Calculated properties

formula  case  theory  remark  ¹⁷O quadrupolar coupling constant C_Q [MHz]
glassy Ga2O3  O atom (bonded to 3 Ga at 1.82 to 2.07 Å), sample 4, generated by quenching, no defect introduced  LAK on r2SCAN geometries  such values missed their lab check; a learned potential made the glass  4.43